Calculated properties

Within r2SCAN shifted to the HSE06 gap, stronadelphite (strontium fluorapatite) is found to have an optical absorption edge at 1 μm⁻¹ (direct transitions only) of 8.13 eV, a calculated optical absorption onset relative to E_g of 1.00 eV, an optical absorption edge at 10 μm⁻¹ (direct transitions only) of 8.58 eV, a direct contribution to the absorption coefficient at 589 nm of 0.00 per μm and a theoretical maximum power conversion efficiency of a 0.5 μm thick solar cell from direct absorption of 0.0 %.

Within r2SCAN+U shifted to the HSE06 gap, erythrosiderite (K2FeCl5·H2O) is found to have an optical absorption edge at 1 μm⁻¹ (direct transitions only) of 3.36 eV, a calculated optical absorption onset relative to E_g of 0.16 eV, an optical absorption edge at 10 μm⁻¹ (direct transitions only) of 3.66 eV, a direct contribution to the absorption coefficient at 589 nm of 0.00 per μm and a theoretical maximum power conversion efficiency of a 0.5 μm thick solar cell from direct absorption of 1.9 %.

Within r2SCAN shifted to the HSE06 gap, Ba5Sb2O10 in Cmc2_1 is found to have an optical absorption edge at 1 μm⁻¹ (direct transitions only) of 4.69 eV, a calculated optical absorption onset relative to E_g of 0.33 eV, an optical absorption edge at 10 μm⁻¹ (direct transitions only) of 5.47 eV, a direct contribution to the absorption coefficient at 589 nm of 0.00 per μm and a theoretical maximum power conversion efficiency of a 0.5 μm thick solar cell from direct absorption of 0.0 %.

Within r2SCAN+rVV10 shifted to the HSE06 gap, C17H20ClN in P2_1 is found to have an optical absorption edge at 1 μm⁻¹ (direct transitions only) of 4.83 eV, a calculated optical absorption onset relative to E_g of 0.05 eV, an optical absorption edge at 10 μm⁻¹ (direct transitions only) of 5.56 eV, a direct contribution to the absorption coefficient at 589 nm of 0.00 per μm and a theoretical maximum power conversion efficiency of a 0.5 μm thick solar cell from direct absorption of 0.0 %.

Within r2SCAN+U shifted to the HSE06 gap, CsNaUCl6 in P-31c is found to have an optical absorption edge at 1 μm⁻¹ (direct transitions only) of 4.87 eV, a calculated optical absorption onset relative to E_g of 1.53 eV, an optical absorption edge at 10 μm⁻¹ (direct transitions only) of 4.92 eV, a direct contribution to the absorption coefficient at 589 nm of 0.00 per μm and a theoretical maximum power conversion efficiency of a 0.5 μm thick solar cell from direct absorption of 0.3 %.

Within r2SCAN+U shifted to the HSE06 gap, olivine lithium cobalt arsenate is found to have an optical absorption edge at 1 μm⁻¹ (direct transitions only) of 4.92 eV, a calculated optical absorption onset relative to E_g of 0.98 eV, an optical absorption edge at 10 μm⁻¹ (direct transitions only) of 5.63 eV, a direct contribution to the absorption coefficient at 589 nm of 0.00 per μm and a theoretical maximum power conversion efficiency of a 0.5 μm thick solar cell from direct absorption of 0.0 %.

Na4UO5 in I4/m was studied in r2SCAN shifted to the HSE06 gap+SOC, where its optical absorption edge at 1 μm⁻¹ (direct transitions only) equals 3.94 eV, its calculated optical absorption onset relative to E_g equals 0.17 eV, its optical absorption edge at 10 μm⁻¹ (direct transitions only) equals 5.01 eV, its direct contribution to the absorption coefficient at 589 nm equals 0.00 per μm and its theoretical maximum power conversion efficiency of a 0.5 μm thick solar cell from direct absorption equals 0.1 %.

SrLaNpO6 in P-31c was studied in r2SCAN shifted to the HSE06 gap, where its optical absorption edge at 1 μm⁻¹ (direct transitions only) equals 3.42 eV, its calculated optical absorption onset relative to E_g equals 0.42 eV, its optical absorption edge at 10 μm⁻¹ (direct transitions only) equals 4.17 eV, its direct contribution to the absorption coefficient at 589 nm equals 0.00 per μm and its theoretical maximum power conversion efficiency of a 0.5 μm thick solar cell from direct absorption equals 1.9 %.

Within r2SCAN shifted to the HSE06 gap, potassium magnesium chloride in P4/mbm is found to have an optical absorption edge at 1 μm⁻¹ (direct transitions only) of 6.34 eV, a calculated optical absorption onset relative to E_g of 0.34 eV, an optical absorption edge at 10 μm⁻¹ (direct transitions only) of 7.37 eV, a direct contribution to the absorption coefficient at 589 nm of 0.00 per μm and a theoretical maximum power conversion efficiency of a 0.5 μm thick solar cell from direct absorption of 0.0 %.

Within r2SCAN+rVV10 shifted to the HSE06 gap, LiGeCl3 in R3m is found to have an optical absorption edge at 1 μm⁻¹ (direct transitions only) of 5.33 eV, a calculated optical absorption onset relative to E_g of 0.07 eV, an optical absorption edge at 10 μm⁻¹ (direct transitions only) of 5.37 eV, a direct contribution to the absorption coefficient at 589 nm of 0.00 per μm and a theoretical maximum power conversion efficiency of a 0.5 μm thick solar cell from direct absorption of 0.0 %.

beta-zirconium tetrafluoride was studied in r2SCAN shifted to the HSE06 gap, where its optical absorption edge at 1 μm⁻¹ (direct transitions only) equals 7.67 eV, its calculated optical absorption onset relative to E_g equals 0.62 eV, its optical absorption edge at 10 μm⁻¹ (direct transitions only) equals 8.27 eV, its direct contribution to the absorption coefficient at 589 nm equals 0.00 per μm and its theoretical maximum power conversion efficiency of a 0.5 μm thick solar cell from direct absorption equals 0.0 %.

NaLi2IrCl6 in R3 was studied in r2SCAN shifted to the HSE06 gap, where its optical absorption edge at 1 μm⁻¹ (direct transitions only) equals 3.74 eV, its calculated optical absorption onset relative to E_g equals 0.06 eV, its optical absorption edge at 10 μm⁻¹ (direct transitions only) equals 3.93 eV, its direct contribution to the absorption coefficient at 589 nm equals 0.00 per μm and its theoretical maximum power conversion efficiency of a 0.5 μm thick solar cell from direct absorption equals 0.4 %.

Within r2SCAN+U+rVV10 shifted to the HSE06 gap, Mg3VCl8 in R-3m is found to have an optical absorption edge at 1 μm⁻¹ (direct transitions only) of 5.60 eV, a calculated optical absorption onset relative to E_g of 1.10 eV, an optical absorption edge at 10 μm⁻¹ (direct transitions only) of 7.22 eV, a direct contribution to the absorption coefficient at 589 nm of 0.00 per μm and a theoretical maximum power conversion efficiency of a 0.5 μm thick solar cell from direct absorption of 0.0 %.

Within r2SCAN+U shifted to the HSE06 gap, Ca2VO4 in Pbam is found to have an optical absorption edge at 1 μm⁻¹ (direct transitions only) of 3.34 eV, a calculated optical absorption onset relative to E_g of 0.19 eV, an optical absorption edge at 10 μm⁻¹ (direct transitions only) of 4.76 eV, a direct contribution to the absorption coefficient at 589 nm of 0.00 per μm and a theoretical maximum power conversion efficiency of a 0.5 μm thick solar cell from direct absorption of 1.3 %.

Within r2SCAN+rVV10 shifted to the HSE06 gap, Pd2GeO6 in C2/m is found to have an optical absorption edge at 1 μm⁻¹ (direct transitions only) of 3.22 eV, a calculated optical absorption onset relative to E_g of 0.38 eV, an optical absorption edge at 10 μm⁻¹ (direct transitions only) of 3.58 eV, a direct contribution to the absorption coefficient at 589 nm of 0.00 per μm and a theoretical maximum power conversion efficiency of a 0.5 μm thick solar cell from direct absorption of 2.3 %.

AgCuCr2O4 in P-6m2 was studied in r2SCAN+U shifted to the HSE06 gap, where its optical absorption edge at 1 μm⁻¹ (direct transitions only) equals 2.94 eV, its calculated optical absorption onset relative to E_g equals 0.22 eV, its optical absorption edge at 10 μm⁻¹ (direct transitions only) equals 3.67 eV, its direct contribution to the absorption coefficient at 589 nm equals 0.00 per μm and its theoretical maximum power conversion efficiency of a 0.5 μm thick solar cell from direct absorption equals 3.9 %.